formula, system, method, remark, shift in C 1s binding energy from C bonded to 3 H and N in gas-phase Zr(NMe2)4 (mean over 8 atoms) [eV], "initial-state part of the C 1s shift (relative to C bonded to 3 H and N in gaseous Zr(NMe2)4, a mean over 8 such atoms) [eV]", "final-state (screening) part of the C 1s shift relative to C bonded to 3 H and N in gaseous Zr(NMe2)4, a mean over 8 such atoms [eV]"
α-cristobalite SiO2 (101) with silanol number αOH = 4.9 nm⁻² (single silanols), "C atom (in C4H14N3Zr; bonded to 3 H and N; one of 4 alike) of the adsorbed product of the step O-Zr(NMe2)3* + NH3 → O-Zr(NH2)(NMe2)2* + HNMe2 (earlier: Zr(NMe2)4 binds at O-H and loses NMe2 as HNMe2), adsorption density 0.61 nm⁻²", r2SCAN ΔSCF on r2SCAN+rVV10 geometries, not checked against measurements; the product may have lower forms, -0.12, 0.43, -0.55